Computed values

Within PET-OMat-S (machine-learned potential), RuCoGa2 (P4/mmm) is found to have a bulk modulus of 178 GPa.

CdGeN2 (P3m1) was studied in RPBE, where its bulk modulus equals 97 GPa.

Within SevenNet-l3i5 (machine-learned potential), Mg6SSe5 (R3) is found to have a bulk modulus of 46 GPa.

Within MACE-MPA-0 (machine-learned potential), AuInCo4Se8 (F-43m) is found to have a bulk modulus of 80 GPa.

Ba3TaTi2O9 (P4/mmm) was studied in SevenNet-l3i5 (machine-learned potential), where its bulk modulus equals 138 GPa.

Within PET-OMat-S (machine-learned potential), WNi (P4/mmm) is found to have a bulk modulus of 242 GPa.

Within SevenNet-0 (machine-learned potential), SnTeO4 (Cmmm) is found to have a bulk modulus of 155 GPa.

TiMoNi4 (F-43m) was studied in PET-OMat-S (machine-learned potential), where its bulk modulus equals 197 GPa.

Within DFT (PBE), Cs2ClBr (P4mm) is found to have a bulk modulus of 14 GPa.

Within EAM (force field), FePt3Ni2 (Pmmm) is found to have a bulk modulus of 213 GPa.

Li2SnF6 (P-31m) was studied in r2SCAN meta-GGA, where its bulk modulus equals 66 GPa.

Within MACE-MPA-0 (machine-learned potential), Ag3BrI2 (P-3m1) is found to have a bulk modulus of 36 GPa.

Within DFT (PBE), In3PAs2 (Imm2) is found to have a bulk modulus of 52 GPa.

Within DFT (PBEsol), half-Heusler ThPtSn is found to have a bulk modulus of 120 GPa.

Fe5Mn3 (Im-3m) was studied in MEAM (force field), where its bulk modulus equals 160 GPa.

Within DFT (PBEsol), BaSnHf2O6 (P4/mmm) is found to have a bulk modulus of 177 GPa.

In the lab, Al (Fm-3m) shows a bulk modulus of 70 GPa. Al was studied in DFT-LDA, where its bulk modulus equals 94 GPa.

Within PET-OMat-S (machine-learned potential), Sn5C3 (P-43m) is found to have a bulk modulus of 78 GPa.

MoNi2Al (Fm-3m) was studied in DFT (PBEsol), where its bulk modulus equals 217 GPa.

Within DFT (PBE), Sc2YN3 (P-3m1) is found to have a bulk modulus of 181 GPa.

Within GFN1-xTB (tight binding), SnSi3C2Ge2 (P3m1) is found to have a bulk modulus of 99 GPa.

Measurements on RbMnF3 (Pm-3m) find a bulk modulus of 67.5 GPa (perovskite, 300 K, adiabatic, ultrasonic pulse). Within r2SCAN meta-GGA, perovskite RbMnF3 is found to have a bulk modulus of 72 GPa.

Within r2SCAN meta-GGA, SiZrCN (P4/mmm) is found to have a bulk modulus of 211 GPa.

Within SevenNet-0 (machine-learned potential), Li2Zn2NP (R3m) is found to have a bulk modulus of 70 GPa.

Hg4Te3Se (P-43m) was studied in DFT-LDA, where its bulk modulus equals 49 GPa.

Al4PAs2Sb (Cm) was studied in DFT (PBE), where its bulk modulus equals 65 GPa.

Ga3P2Sb (I-4m2) was studied in PET-OMAD-S (machine-learned potential), where its bulk modulus equals 66 GPa.

Within MACE-MPA-0 (machine-learned potential), La2CoTiS6 (P4/mmm) is found to have a bulk modulus of 82 GPa.

YGa2AlN4 (P-42m) was studied in PET-OMat-S (machine-learned potential), where its bulk modulus equals 147 GPa.

Y3GaN4 (R-3m) was studied in DFT (PBEsol), where its bulk modulus equals 177 GPa.

Within SevenNet-0 (machine-learned potential), In3Ga2AlN6 (Cm) is found to have a bulk modulus of 150 GPa.

Within MACE-MPA-0 (machine-learned potential), Mn2Co3Pd3 (P-4m2) is found to have a bulk modulus of 157 GPa.